[a mean-field microkinetic model on RPBE//rev-vdW-DF2 (worse than guessing on published processes)] thermal ALD of IrSi on Si-terminated IrSi(011) (axes b < a < c) from IrH(PF3)4, then SiHCl3, then H2, doses: 10 Pa for 2 s then 100 Pa for 10 s then 100 Pa for 10 s, with 5 s purges (remark: this model missed its lab check; growth from the precursor alone may be false; some by-products' volatility is assumed; saturation is unsure, as dense layers rebuild the surface; no growth of IrSi; that may be false, as this functional puts deposition too far uphill; not yet steady): net areal density of Si atoms added per cycle at 400 °C = 0.0052 atoms/nm²
[a mean-field microkinetic model on rev-vdW-DF2 (worse than guessing on published processes)] thermal ALD of TiSi2 on Si-terminated C49-TiSi2(021) (axes a < c < b) from Ti(N(CH3)2)2Cl2, then SiH3CH3, doses: 10 Pa for 2 s then 100 Pa for 10 s, with 5 s purges (remark: this model missed its lab check; growth from the precursor alone may be false; the model has no sink for the precursor's carbon, so any that stays limits growth; saturation is unsure, as dense layers rebuild the surface; no growth of TiSi2, with solid TiN favoured; that may be false, as this functional puts deposition too far uphill): net areal density of Si atoms added per cycle at 100 °C = 0.00 atoms/nm², net areal density of Ti atoms added per cycle at 100 °C = 0.00 atoms/nm²